crystal, symmetry, case, functional, remark, result, observed
titanium dioxide-II, No. 60, "ε_[001] = +1.6%, uniaxial", GFN1-xTB (tight binding), -, "hole mass (harmonic mean over directions) 1.280 m_e; energy relative to the unstrained cell 1.612 meV/atom; uniaxial stress, positive in tension 3.477 GPa", "unstrained TiO2 (anatase, I41/amd): hole mass 0.8 m_e (298 K)"
rhombohedral Cu2TaNbO6, No. 146, -, PBE+U, doubtful, hole mass (harmonic mean over directions) 2.572 m_e, -
trigonal Sn2GeSiO8, No. 143, -, DFT-LDA, -, hole mass (harmonic mean over directions) 2.919 m_e, -
trigonal Mg2ZnO3, No. 164, "uniaxially strained by +3% along [0001], zero transverse strain", revPBE+D3(BJ), -, "hole mass (harmonic mean over directions) 1.082 m_e; energy relative to the unstrained cell 8.248 meV/atom; uniaxial stress, positive in tension 9.418 GPa", -
orthorhombic Hf2TiSnO8, No. 71, "ε_[010] = +0.75%, uniaxial", GGA-PBEsol, -, "hole mass (harmonic mean over directions) 1.872 m_e; energy relative to the unstrained cell 0.631 meV/atom; uniaxial stress, positive in tension 2.600 GPa", -
trigonal Sr3ZrTi2O9, No. 164, strained +2.25% in shear between [11-20] and [0001], GGA-PBEsol, doubtful, hole mass (harmonic mean over directions) 1.224 m_e, -
orthorhombic Sc2HfO5, No. 36, -, GGA-PBEsol, doubtful, hole mass (harmonic mean over directions) 1.181 m_e, -
trigonal barium titanium sulfide, No. 156, -, GGA-PBEsol, -, hole mass (harmonic mean over directions) 0.928 m_e, -
trigonal Al3As2Sb, No. 156, +0.5% isotropic strain within the (10-10) plane, PBEsol+D3(BJ), -, hole mass (harmonic mean over directions) 0.223 m_e, -
orthorhombic Al5B2P7, No. 44, +3% isotropic strain within the (001) plane, GGA-PBEsol, -, "hole mass (harmonic mean over directions) 0.311 m_e; energy relative to the unstrained cell 15.32 meV/atom; mean in-plane stress, positive in tension 4.509 GPa", -
W2Mo2S5Se3, -, sheet, GGA-PBEsol, -, hole mass (harmonic mean over directions) 0.531 m_e, -
Rb4SnO4, P-1, +2% uniaxial strain along [100], GGA-PBE, doubtful, hole mass (harmonic mean over directions) 3.157 m_e, -
orthorhombic bismuth thiophosphate, No. 63, -, r²SCAN, -, hole mass (harmonic mean over directions) 1.250 m_e, -
monoclinic In2GaAlN4, No. 6, "ε_[010] = +2%, uniaxial", GLLB-SC, -, hole mass (harmonic mean over directions) 0.441 m_e, -
orthorhombic Mg2Cd3O5, No. 44, using the Mg2Zn3O5 cell parameters, r²SCAN, -, hole mass (harmonic mean over directions) 1.484 m_e, -
rhombohedral PbCd3S4, No. 160, -, optB88-vdW, -, hole mass (harmonic mean over directions) 0.973 m_e, -
rhombohedral InGa5N6, No. 146, +0.8% isotropic strain within the (11-20) plane, GLLB-SC, -, hole mass (harmonic mean over directions) 0.373 m_e, -
tetragonal SnCdO2, No. 99, using the SnZnO2 cell parameters, PBE+D3(BJ), -, hole mass (harmonic mean over directions) 0.684 m_e, -
In2GaN3, Cm, -1.5% biaxial strain in the (010) plane, GGA-PBEsol, doubtful: the gap is so narrow that the bands may be inverted, hole mass (harmonic mean over directions) 0.123 m_e, -
trigonal ScGaAl2N4, No. 156, -, GGA-PBEsol, -, hole mass (harmonic mean over directions) 0.839 m_e, -
hexagonal MoSeTe, No. 187, +1.5% isotropic strain within the (0001) plane, r²SCAN, -, hole mass (harmonic mean over directions) 0.851 m_e, -
tetragonal ZrSi4C5, No. 82, -, AM05, -, hole mass (harmonic mean over directions) 1.299 m_e, -
monoclinic SnC3O8, No. 5, -, r2SCAN+rVV10, doubtful, hole mass (harmonic mean over directions) 3.663 m_e, -
tetragonal LuAgS2, No. 141, -1.6% isotropic strain within the (100) plane, r²SCAN, -, "hole mass (harmonic mean over directions) 0.496 m_e; energy relative to the unstrained cell 4.190 meV/atom; mean in-plane stress, positive in tension -2.150 GPa", -